Simulation summary

According to BEEF-vdW on rev-vdW-DF2 geometries, an ordered monolayer of the thiol C6H5F9S (R-SH → RS* + ½ H2, R = 1H,1H,2H,2H-perfluorohexyl) on unmodified iridium (111) (packing density 2.24 molecules/nm², 1 per supercell) (remark: not checked against measurements; a thicker slab probably binds a little more strongly) has a SAM formation energy per molecule vs the unfunctionalized surface and gas-phase precursor (negative if exothermic) of -1.78 eV.